Simulation summary

compound & symmetry & system & method & result \\
\hline
ordered HfSb$_{0.25}$As$_{0.5}$P$_{0.25}$ (11$\bar{2}$0) & P$\bar{6}$m2, #187 & t$_{film}$ = 3.8 Å & r2SCAN meta-GGA & mean nearest-neighbour distance 2.619 Å; slab thickness between the outermost nuclei 3.367 Å; shortest interatomic distance 2.528 Å \\
Sn$_{2}$HfSiO$_{6}$ & R3, #146 & free-standing 2D crystal, 2 monolayers & r²SCAN+rVV10 & mean nearest-neighbour distance 1.897 Å; vertical height h between the lowest and highest atoms 11.19 Å; average interlayer spacing 6.858 Å \\
TaRh (101) & P4/mmm, #123 & t$_{film}$ = 4.6 Å & r2SCAN meta-GGA & mean nearest-neighbour distance 2.637 Å; slab thickness between the outermost nuclei 2.627 Å; shortest interatomic distance 2.637 Å \\
Ba$_{5}$Ca (110) & Amm2, #38 & t$_{film}$ = 9.1 Å & r2SCAN meta-GGA & mean nearest-neighbour distance 4.037 Å; slab thickness between the outermost nuclei 8.270 Å; shortest interatomic distance 3.847 Å \\
ScPdAuZn (110) & F$\bar{4}$3m, #216 & t$_{film}$ = 13.5 Å & r2SCAN meta-GGA & mean nearest-neighbour distance 2.723 Å; slab thickness between the outermost nuclei 11.45 Å; shortest interatomic distance 2.625 Å \\
LiSbF6 & R-3 & (10-10) surface, 4.5 Å film & r2SCAN meta-GGA & mean nearest-neighbour distance 1.822 Å; slab thickness between the outermost nuclei 6.708 Å \\
WCoNi2Si5 & P3m1 & (11-20) surface, 3.7 Å film & r2SCAN meta-GGA & mean nearest-neighbour distance 2.234 Å; slab thickness between the outermost nuclei 2.563 Å; shortest interatomic distance 2.165 Å \\
CaSbO$_{4}$ (100) & P$\bar{1}$, #2 & t$_{film}$ = 15.4 Å & HSE06 hybrid DFT & mean nearest-neighbour distance 1.891 Å; slab thickness between the outermost nuclei 14.99 Å; shortest interatomic distance 1.419 Å \\